trigonal Rh3Zn2Sb (P-3m1) (uniaxial [11-20] strain of -2.4%) was studied in DFT (LDA) (remark: doubtful: the k-mesh, or the interpolation on it, may be too coarse), where its strain energy per atom equals -1.689 meV atom⁻¹ and its uniaxial stress (tension positive) equals 0.059 GPa.
Ga4Te2SeS (Pm) (+2% uniaxial strain along [010], other dimensions held) was studied in r²SCAN+D3(BJ), where its strain energy per atom equals 2.816 meV atom⁻¹ and its uniaxial stress (tension positive) equals 1.733 GPa.
monoclinic ordered SnS0.5Se0.125Te0.375 (C2/m) (uniaxial ε_[001] = +2%, ε⊥ = 0) was studied in MACE-MPA-0 (machine-learned potential), where its strain energy per atom equals 2.048 meV atom⁻¹ and its uniaxial stress (tension positive) equals 1.115 GPa.
Within SOGGA, rhombohedral ordered Hg0.4Cd0.6Te (R3m) (-1% equibiaxial strain in (11-20)) is found to have a strain energy per atom of 1.537 meV atom⁻¹ and an average in-plane stress (σxx + σyy)/2 (tensile > 0) of -0.661 GPa.
tetragonal La5Ag4Cd (P4/mmm) (+2% equibiaxial strain in (001)) was studied in DFT-r2SCAN (remark: doubtful), where its strain energy per atom equals 4.117 meV atom⁻¹.
Ba2La2O5 (P21/c) (+1.5% biaxial strain in the (001) plane) was studied in PET-OMat-S (machine-learned potential), where its strain energy per atom equals 2.903 meV atom⁻¹ and its average in-plane stress (σxx + σyy)/2 (tensile > 0) equals 1.596 GPa.
chalcopyrite CuAlSe2 (I-42d) (-1% uniaxial strain along [001]) was studied in SevenNet-l3i5 (machine-learned potential), where its strain energy per atom equals 0.309 meV atom⁻¹ and its uniaxial stress (tension positive) equals -0.443 GPa.
Within DFT-r2SCAN, Zn3N2 (Fmmm) (-3.6% uniaxial strain along [001]) (remark: doubtful) is found to have a strain energy per atom of 14.85 meV atom⁻¹.
hexagonal Ba3SrNb2O9 (P6_3/mmc) (+3% (0001) biaxial strain, out-of-plane dimension fixed) was studied in DFT-PBEsol, where its strain energy per atom equals 18.00 meV atom⁻¹ and its average in-plane stress (σxx + σyy)/2 (tensile > 0) equals 5.867 GPa.
tetragonal SrCu4Sn2 (I4/mcm) (+2.4% equibiaxial strain in (001)) was studied in DFT-PBEsol (remark: doubtful), where its strain energy per atom equals 8.789 meV atom⁻¹.
Within DFT-PBEsol, Ga2AlB2As5 (Cm) (+1% biaxial strain in the (010) plane, other dimensions held) is found to have a strain energy per atom of 2.567 meV atom⁻¹ and an average in-plane stress (σxx + σyy)/2 (tensile > 0) of 2.271 GPa.
CoPdNi (Imm2) (+0.8% biaxial strain in the (001) plane) was studied in EAM (force field), where its strain energy per atom equals 1.147 meV atom⁻¹ and its average in-plane stress (σxx + σyy)/2 (tensile > 0) equals 1.825 GPa.
TaPt3 (Pm-3m) (+2% biaxial strain in the (110) plane) was studied in DFT-r2SCAN (remark: doubtful), where its strain energy per atom equals 13.95 meV atom⁻¹.
Sc8Pt4Cu2ZnCd (P2/m) (-0.8% biaxial strain in the (001) plane) was studied in SevenNet-l3i5 (machine-learned potential), where its strain energy per atom equals 1.178 meV atom⁻¹ and its average in-plane stress (σxx + σyy)/2 (tensile > 0) equals -1.299 GPa.
monoclinic Ba6Se4S (C2/m) (-1% equibiaxial strain in (100)) was studied in DFT-PBEsol, where its strain energy per atom equals 1.413 meV atom⁻¹ and its average in-plane stress (σxx + σyy)/2 (tensile > 0) equals -0.536 GPa.
Mn3Ge (P63/mmc) (+0.8% uniaxial strain along [1-100]) was studied in SevenNet-0 (machine-learned potential), where its strain energy per atom equals 0.257 meV atom⁻¹ and its uniaxial stress (tension positive) equals 0.893 GPa.
Within PET-OMat-S (machine-learned potential), kesterite-type Cu2ZnSnSe4 (+4.5% shear, axes [100] and [001]) is found to have a strain energy per atom of 5.047 meV atom⁻¹ and a shear stress of 1.503 GPa.
Within CHGNet 0.3.0 (machine-learned potential), monoclinic K4InBrCl4 (Cm) (+2.4% (001) biaxial strain, out-of-plane dimension fixed) is found to have a strain energy per atom of 3.992 meV atom⁻¹ and an average in-plane stress (σxx + σyy)/2 (tensile > 0) of 0.726 GPa.
tetragonal ordered Hf0.5Ti2.5Sn2 (P4/m) (+1.5% equibiaxial strain in (001)) was studied in MACE-MPA-0 (machine-learned potential), where its strain energy per atom equals 3.475 meV atom⁻¹ and its average in-plane stress (σxx + σyy)/2 (tensile > 0) equals 1.806 GPa.
Within PET-MAD-S 1.6 (machine-learned potential), Cr2GaC MAX phase (P63/mmc) (-2% biaxial strain in the (0001) plane) is found to have a strain energy per atom of 10.75 meV atom⁻¹ and an average in-plane stress (σxx + σyy)/2 (tensile > 0) of -7.889 GPa.
Within PET-MAD-S 1.6 (machine-learned potential), Y4Zn4AlPb (P4/m) (-0.8% biaxial strain in the (100) plane) is found to have a strain energy per atom of 1.045 meV atom⁻¹ and an average in-plane stress (σxx + σyy)/2 (tensile > 0) of -1.019 GPa.
trigonal TaWS2Te2 (P3m1) (-2.4% equibiaxial strain in (0001)) was studied in rev-vdW-DF2, where its strain energy per atom equals 12.09 meV atom⁻¹ and its average in-plane stress (σxx + σyy)/2 (tensile > 0) equals -3.712 GPa.
Within PET-OMat-S (machine-learned potential), BeHg3S4 (P-43m) (-1.2% biaxial strain in the (001) plane) is found to have a strain energy per atom of 1.362 meV atom⁻¹ and an average in-plane stress (σxx + σyy)/2 (tensile > 0) of -0.781 GPa.
monoclinic AgSe2O5 (C2/c) (-4.5% (001) biaxial strain, out-of-plane dimension fixed) was studied in optPBE-vdW, where its strain energy per atom equals 16.16 meV atom⁻¹ and its average in-plane stress (σxx + σyy)/2 (tensile > 0) equals -3.845 GPa.
Within SevenNet-l3i5 (machine-learned potential), orthorhombic ordered Cd0.2Zn0.8O (Immm) (uniaxial ε_[010] = +4.5%, ε⊥ = 0) is found to have a strain energy per atom of 12.12 meV atom⁻¹ and a uniaxial stress (tension positive) of 7.224 GPa.
orthorhombic Ta3B4 (Immm) (+2.4% (001) biaxial strain, out-of-plane dimension fixed) was studied in MACE-MPA-0 (machine-learned potential), where its strain energy per atom equals 28.61 meV atom⁻¹ and its average in-plane stress (σxx + σyy)/2 (tensile > 0) equals 17.32 GPa.
tetragonal Rb2MoOCl5 (I4mm) (+1% equibiaxial strain in (110)) was studied in SevenNet-l3i5 (machine-learned potential), where its strain energy per atom equals 0.283 meV atom⁻¹ and its average in-plane stress (σxx + σyy)/2 (tensile > 0) equals 0.150 GPa.
Within DFT-PBEsol, Sr4Ag3Sn (Pmm2) (+3% biaxial strain in the (001) plane) (remark: doubtful) is found to have a strain energy per atom of 8.615 meV atom⁻¹.
Within Tersoff (force field), monoclinic ordered Ge0.125Si0.875 (Cm) (+1.6% equibiaxial strain in (010)) is found to have a strain energy per atom of 6.159 meV atom⁻¹ and an average in-plane stress (σxx + σyy)/2 (tensile > 0) of 2.976 GPa.
Within SevenNet-l3i5 (machine-learned potential), orthorhombic Y2Fe2In (Cmmm) (+0.8% equibiaxial strain in (010)) is found to have a strain energy per atom of 0.740 meV atom⁻¹ and an average in-plane stress (σxx + σyy)/2 (tensile > 0) of 0.700 GPa.
Within DFT-r2SCAN, rhombohedral LuCuO2 (R-3m) (uniaxial [1-100] strain of -2.4%) is found to have a strain energy per atom of 4.694 meV atom⁻¹ and a uniaxial stress (tension positive) of -3.875 GPa.
Within PET-MAD-S 1.6 (machine-learned potential), B19 MoRh (uniaxial ε_[100] = +2.4%, ε⊥ = 0) is found to have a strain energy per atom of 11.17 meV atom⁻¹ and a uniaxial stress (tension positive) of 10.12 GPa.